Simulation summary

| Formula | Symmetry | Case | Functional | Calculated bandgap [eV] |
|---|---|---|---|---|
| Zr₃YN₄ | Pm3̄m | - | DFT-HSE06 | 0.00 |
| L10 CuAu | - | - | DFT-HSE06 | 0.00 |
| ScInO | R-3m | - | HISS | 0.00 |
| SnZnPbTe₃ | Imm2 | lattice parameters set to PbCdSnTe₃ values | DFT-r2SCAN | 0.00 |